DFT results

Formula  Space group  System  Theory  Remark  Result  experimental value
AgNi4Sn  F-43m, No. 216  -  PBEsol+DMFT  -  largest screened d-shell local moment in the paramagnetic phase 0.180 μB; largest unscreened (instantaneous) d-shell local moment 1.002 μB; ratio of the quasiparticle effective mass to the band mass 1.782  -
BaPtTi  P4/nmm, No. 129  (100) facet, 11.3 Å film  GGA-PBEsol  -  N(E) within ~0.2 eV of E_F 1.433 states/eV per atom  -
Cu5MgSc6  Cmmm, No. 65  (010) facet, 6.9 Å film  BEEF-vdW  doubtful  N(E) within ~0.2 eV of E_F 1.089 states/eV per atom  -
AsKSe2  Cc, No. 9  chlorine-on-selenium substitution (site 2 of 4), 1 in 16  PBEsol+D3(BJ)  doubtful: it includes the strain energy of another functional's geometry  ΔE_sub -0.42 eV  -
Cl6Cs2Sn  P-3m1, No. 164  neutral chlorine vacancy, 27-atom cell, from the pure elements  PET-OMat-S (machine-learned potential)  -  E_form 2.10 eV  -
LaZn2In  Pmma  (001) surface, 15.3 Å film  GAM  -  work function Φ 3.33 eV  -
FeLaSi2  Cmcm, No. 63  -  GGA-PBEsol  -  unit-cell edge length a 4.116 Å; unit-cell edge length b 16.94 Å; lattice parameter c 4.016 Å; mass per unit volume 5.952 g/cm^3; nearest-neighbor distance averaged over all atoms 2.499 Å; closest atom–atom distance 2.249 Å  -
ordered GaTe0.5S0.5  -  germanium-on-gallium substitution (next to 1 Ga, 1 S and 2 Te) in a sheet, 1 in 16  r²SCAN  -  unit-cell edge length a 3.898 Å; unit-cell edge length b 6.640 Å; geometric thickness (center to center of the outermost atoms) 5.197 Å; average bond length at the dopant site (4 nearest neighbors) 2.535 Å; relative change in area per atom 1.013 %  -
ordered HgSe0.5Te0.5  Pmn21, No. 31  -  LDA  doubtful: it includes the strain energy of another functional's geometry  E_f -0.17 eV per atom  -
NPdTi2  R-3m, No. 166  (11-20) facet, 4.4 Å film  HSE  -  calculated bandgap 0.00 eV  -
Co5Pt7  Cm, No. 8  iron-on-cobalt substitution (site 4 of 5), 1 in 15  GGA-PBEsol  -  N(E) within ~0.4 eV of E_F 1.108 states/eV per atom; spin polarization near the Fermi level -38.67 %; net spin magnetisation per cell 34.05 μB; largest local magnetic moment (spin contribution) 2.855 μB  -
Bi2CaO4  C2/m, No. 12  (001) facet, 18.3 Å film  MACE-MPA-0+D3(BJ) (machine-learned potential)  -  specific surface energy 0.43 J/m2  -
EuInPt4  F-43m, No. 216  lanthanum-on-europium substitution, 1 in 4  GGA-PBEsol  -  ΔE_sub -0.54 eV  -
Al5Mo  P6322, No. 182  manganese-on-molybdenum substitution, 12.5% Mn  GGA-PBEsol  -  N(E) within ~0.4 eV of E_F 0.223 states/eV per atom  -
Al8YZr3  R3m, No. 160  neutral boron in an interstitial position, 36-atom cell  GGA-PBEsol  -  N(E) within ~0.4 eV of E_F 0.437 states/eV per atom  -
O6ScSr2Ta  C2/m, No. 12  molybdenum-on-tantalum substitution, 1 in 4  GGA-PBEsol  -  ΔE_sub 3.84 eV  -
K2PbSeTe  P21/m, No. 11  (010) facet, 6.8 Å film  GGA-PBEsol  -  electron affinity 2.10 eV  -
ordered BaMg0.75Zn0.25  P4/mmm, No. 123  neutral zinc on the magnesium site (next to 8 Ba and 6 Mg), 32-atom cell  r2SCAN+SOC  -  N(E) within ~0.4 eV of E_F 0.895 states/eV per atom  -
hexagonal GaTe  -  -  r2SCAN+D3(BJ)  -  unit-cell edge length a 4.069 Å; lattice parameter c 17.01 Å  a = 4.02, c = 16.71 Å (hexagonal, layered)
FeGe2  P42/mnm, No. 136  -  PET-OMat-S (machine-learned potential)  -  G_Hill 60.55 GPa; Hill Young's modulus E_H 155.3 GPa; single-crystal elastic constant C11 172.1 GPa; single-crystal elastic constant C12 139.6 GPa; single-crystal elastic constant C13 60.38 GPa; single-crystal elastic constant C33 209.1 GPa  -
Sn5Se5S  C2/m  (100) surface, 18.3 Å film  r2SCAN+SOC  -  calculated bandgap 0.00 eV  -
Sn2SiGeO8  C2  neutral Sn interstitial, 24-atom cell  GGA-PBEsol  -  calculated maximum gap around the Fermi energy 1.167 eV; calculated electronic gap between occupied and empty levels 1.167 eV  -
rock-salt NpP  -  -  LDA  -  N(E) within ~0.4 eV of E_F 3.053 states/eV per atom; spin polarization near the Fermi level 81.42 %; largest local magnetic moment (spin contribution) 3.002 μB  ordered moment = 1.8 μB (NaCl type, for Np, smaller of two moments in 3+3- structure)
Ir2Te3  Pbcn, No. 60  -  PET-OMAD-S+D3(BJ) (machine-learned potential)  -  K_0 147 GPa  -